Calculated properties

r²SCAN+rVV10 gives As4O5Cl2 (P21/c) an energy above hull of 23 meV/atom, a cohesive energy of 3.83 eV/atom and a density of 3.73 g/cm³. r²SCAN gives orthorhombic Cd5AuLi6 (Immm) a nearest neighbours (Li–Au) of 2.70 Å and a nearest neighbours (Li–Cd) of 2.78 Å. r²SCAN+U gives triclinic Fe3AgCs2F12 (P-1) a magnetisation of 0.20 T. r²SCAN predicts that Ta4W2Al3C3 (C2/c) has a nearest neighbours (W–C) of 2.13 Å, a nearest neighbours (Ta–C) of 2.16 Å and a nearest neighbours (W–Al) of 2.77 Å. r²SCAN+rVV10 predicts that orthorhombic TlNa3As2 (Ibam) has an electron density of states mass of 0.22 m_e, an effective density of conduction states at 300 K of 2.5e+18 per cm³, a distance to the next conduction band of 0.12 eV, a hole mass of 1.3 m_e, a hole density of states mass of 3.3 m_e and an effective density of valence states at 300 K of 1.5e+20 per cm³. r²SCAN gives MnRh3 (Pmmn) a states at the Fermi level of 1.25 per eV per atom. r²SCAN predicts that tetragonal CuMg2Sc2 (I4/mmm) has a volume of 21 Å³ per atom. r²SCAN shifted to the HSE06 gap predicts that monoclinic PdLaKO3 (C2/m) has a refractive index at long wavelengths of 2.15, an electronic permittivity of 4.64, a refractive index at 589 nm of 2.26, a birefringence at long wavelengths of 0.287, a birefringence at 589 nm of 0.384 and an onset of direct absorption at 1 per μm of 3.28 eV. r²SCAN gives cubic GaSi64 (P-43m) a field gradient Vzz (Ga) of 0.00 ×10²¹ V/m². r²SCAN gives orthorhombic BiGa14In (Amm2) an electrons per atom (filled shells, In 5s) of 1.2, a band centre from the Fermi level (filled shells, In 5s) of -4.61 eV, an electrons per atom (filled shells, In 5p) of 1.6, a band centre from the Fermi level (filled shells, In 5p) of -3.75 eV, an electrons per atom (filled shells, Ga 4s) of 1.2 and a band centre from the Fermi level (filled shells, Ga 4s) of -5.62 eV. r²SCAN+rVV10 gives RbNaSr2Br6 (R3) a field gradient Vzz (Rb) of 2.75 ×10²¹ V/m², a field gradient's asymmetry (Rb) of 0.00, a quadrupole coupling size (Rb) of 8.87 MHz, a highest NQR line (Rb) of 4.44 MHz, a field gradient Vzz (Na) of 0.073 ×10²¹ V/m² and a field gradient's asymmetry (Na) of 0.00. r²SCAN gives monoclinic Pd7Zr3 (C2/m) a states at the Fermi level of 0.51 per eV per atom. r²SCAN+rVV10 predicts that CsGaThS4 (P21/m) has a nearest neighbours (Ga–S) of 2.23 Å, a nearest neighbours (Th–S) of 2.78 Å and a nearest neighbours (Cs–S) of 3.39 Å. r²SCAN predicts that cubic AlRhCoMn (F-43m) has an interband ε2 (0.5 eV) of 27, an interband ε2 (0.75 eV) of 24, an interband ε2 (1 eV) of 26, an interband ε2 (1.25 eV) of 20, an interband ε2 (1.5 eV) of 18 and an interband ε2 (2 eV) of 28. r²SCAN+U shifted to the HSE06 gap predicts that orthorhombic CrCdTlF6 (Imma) has a refractive index at long wavelengths of 1.63, an electronic permittivity of 2.66, a refractive index at 589 nm of 1.65, a birefringence at long wavelengths of 0.024, a birefringence at 589 nm of 0.026 and a Abbe number of 49. r²SCAN gives tetragonal ZnCoHf2 (P4/mmm) a mean Bader charge (Hf) of 1.25 e, a mean Bader charge (Co) of -1.37 e and a mean Bader charge (Zn) of -1.14 e.